Computed values

## ordered Cs0.5K0.5TlSe2 (space group I422), I422 ordering, 33% unlike pairs
PBEsol+D3 results
remark: doubtful: it includes the strain energy of another functional's geometry
E − E(I422 order, 100% unlike pairs): -6.180 meV per atom